amorphous indium gallium zinc oxide with an atomic ratio of In:Ga:Zn = 1:2:1, Ga atom (with a share of the trapped electrons; neighbours O at 1.90, 1.99, 2.00 and 2.20 Å; nearest metal Zn at 2.45 Å; 2.6 Å from the defect) at interstitial H (charge -1; as a hydroxyl; nearest metals Ga at 2.5 Å, Ga at 2.6 Å, Ga at 2.6 Å, Ga at 2.6 Å and In at 2.6 Å)
functional: HSE06 on r²SCAN geometries
remark: such values missed their lab check; a learned potential made the glass; metals trap two of the electrons, and in HSE06 such forms are almost never as stable as charge +1
⁷¹Ga QCC (C_Q): -23.3 MHz
electric-field-gradient (EFG) asymmetry η: 0.29

amorphous InGaZnO4 quenched at 270 K/ps, Ga atom (neighbours O at 1.86, 1.89, 1.89 and 1.92 Å; H at 1.80 Å; nearest metal Zn at 2.97 Å; 1.8 Å from the defect) at interstitial H (charge -1; as H on metal; nearest metals Ga at 1.8 Å, Zn at 1.8 Å, Zn at 2.0 Å, Ga at 2.7 Å and In at 3.5 Å)
functional: HSE06 on r²SCAN geometries
remark: such values missed their lab check; a learned potential made the glass; usually not the lowest form at this charge
⁷¹Ga QCC (C_Q): 8.0 MHz
electric-field-gradient (EFG) asymmetry η: 0.46

amorphous GaZnO_x (Ga/Zn = 1/2), Ga atom (bonded to 4 O at 1.83 to 1.88 Å) (the 2nd highest in coupling of 3 such), quenched structure 2, no defects
functional: HSE06 on r²SCAN geometries
remark: such values missed their lab check; a learned potential made the glass; the sign means little, as η is near 1
⁷¹Ga QCC (C_Q): 13.8 MHz

amorphous In-Ga-Zn oxide (In:Ga:Zn = 2:2:1), Ga atom (bonded to 4 O; 2.39 Å from the defect) at interstitial H (charge -1; as a hydroxyl; nearest metals Zn at 2.3 Å, Ga at 2.4 Å, Ga at 2.4 Å, In at 2.8 Å and In at 2.9 Å)
functional: LAK on r²SCAN geometries
remark: such values missed their lab check; a learned potential made the glass; it may ionize in a larger cell; metals trap two of the electrons, and in HSE06 such forms are almost never as stable as charge +1
⁷¹Ga QCC (C_Q): -16.5 MHz